First-principles data

## Ti7Nb3 intermetallic, (100)-oriented film, approximately 13 Å thick, indexed in the ordered unit cell, with Ta on the outermost Ti sites
HSE06 hybrid DFT results
near-Fermi-level density of states (DOS, window half-width ≈ 0.2 eV): 1.145 states/eV per atom

## zinc aluminate spinel
AM05 results
remark: doubtful: it includes the strain energy of another functional's geometry
E_f: -2.56 eV per atom
experiment: formation enthalpy = -493.6 kcal/mol (gahnite, 298 K)

## yttrium ruthenium antimonide (Y6RuSb2) (space group P-62m, #189), neutral Ru interstitial, 27-atom supercell, referenced to the pure elements
r2SCAN+SOC results
remark: doubtful: it includes the strain energy of another functional's geometry
energy of formation: 0.38 eV

## MgZn3Se2Te2 (space group P3m1, #156), Al substituting for Zn (next to 1 Se and 3 Te), 1 of 12 replaced
MACE-MPA-0 (machine-learned potential) results
energy of substitution: 0.24 eV

## AgIn4 intermetallic (space group I4/m, #87), (001) surface plane, t_film = 9.8 Å
HSE06 hybrid DFT results
calculated bandgap energy: 0.00 eV

## Ba2CuP2O8 (space group C2/m), (001) surface, 19.8 Å film
r2SCAN meta-GGA results
remark: not the ground state
electron affinity (EA): 4.12 eV

## lead telluride (PbTe2) (space group Pa-3, #205), (001) surface plane, t_film = 7.6 Å
WC results
VBM depth below vacuum: 4.25 eV

## TlSnBr3 (space group Cmcm), S substituting for Br (4-fold site), 1 in 18
r2SCAN meta-GGA results
remark: doubtful
energy of substitution: 1.35 eV

## gadolinium copper oxide (Gd2CuO4) (space group I4/mmm, #139), (100) surface plane, t_film = 3.9 Å
DFT (PBEsol) results
remark: doubtful
spin polarisation in the vicinity of the Fermi level: 32.00 %

## lanthanum orthovanadate (LaVO4) (space group I41/a, #88), (001) surface plane, t_film = 8.9 Å
HISS+SOC results
calculated minimum direct band gap: 5.285 eV

## tantalum niobium phosphide (Ta2NbP3) (space group R32, #155), (10-10) surface plane, t_film = 9.9 Å
r2SCAN meta-GGA results
average nearest-neighbour interatomic distance: 2.491 Å
film thickness t from the outermost nuclear positions: 8.487 Å
minimum interatomic distance: 2.444 Å

## SnGeBi2Te5 (space group R3m, #160), S substituting for Te (next to 6 Bi), 1 of 20 replaced
HSE06 hybrid DFT results
remark: doubtful: it includes the strain energy of another functional's geometry
energy of substitution: 0.01 eV

## potassium tin sulfide (KSn2S4) (space group Cm, #8)
DFT (PBEsol) results
E_f: -0.64 eV per atom

## Sc2RuIn intermetallic (space group P4/mmm, #123), (110) surface plane, t_film = 6.9 Å
PET-OMat-S (machine-learned potential) results
surface formation energy: 1.41 J/m^2

## Zr6CoSn2 intermetallic (space group P-62m, #189), neutral Co antisite on the Zr site (14-fold site), cell size N_atoms = 27
HSE06 hybrid DFT results
remark: doubtful: the cells may be in different spin or electronic states, so their differences needn't come from the stated change
near-Fermi-level density of states (DOS, window half-width ≈ 0.4 eV): 0.638 states/eV per atom

## AlB5P5As (space group Pm), neutral P vacancy (site 3 of 5), 24-atom cell
revTPSS results
calculated energy gap between occupied and unoccupied states: 0.000 eV

## InGaSSe (space group P3m1, #156), two-dimensional crystal, 2-layer
PBEsol+D3(BJ) results
remark: doubtful
VBM depth below vacuum: 5.66 eV

## Sc3CAs (space group Cmcm, #63), neutral As vacancy, cell size N_atoms = 30
r2SCAN meta-GGA results
mean radial displacement of the defect's first coordination shell (positive outward): 0.023 Å
max. displacement of host atoms: 0.114 Å

## CaIrGaAl intermetallic (space group R3m, #160), (11-20) surface plane, t_film = 12.8 Å
BEEF-vdW results
electron work function: 4.21 eV

## iron aluminum oxide (FeAlO4) (space group I41md, #109), (100) surface plane, t_film = 9.3 Å
DFT (PBEsol) results
remark: not the ground state
largest on-site spin moment: 2.118 μ_B

## tantalum vanadium germanide (Ta3V7Ge6) (space group P-62m, #189), In substituting for Ge (next to 2 Ge, 2 Ta and 7 V), 1 of 12 replaced
vdW-DF2 results
remark: doubtful: it includes the strain energy of another functional's geometry
energy of substitution: 1.66 eV

## CoAl5 intermetallic (space group P-3m1, #164), (11-20) surface plane, t_film = 8.4 Å
HISS results
remark: doubtful
near-Fermi-level density of states (DOS, window half-width ≈ 0.2 eV): 0.356 states/eV per atom

## Mg4Rh2PtAu (space group R-3m), (10-10) surface, 5.1 Å film
r2SCAN meta-GGA results
electron work function: 3.95 eV

## In3AlAs2Sb2 (space group R3m, #160)
SOGGA results
isotropic shear modulus μ (Hill approximation): 22.56 GPa
Young's modulus (Voigt–Reuss–Hill average): 59.11 GPa
c11: 83.95 GPa
c12: 38.13 GPa
c13: 31.60 GPa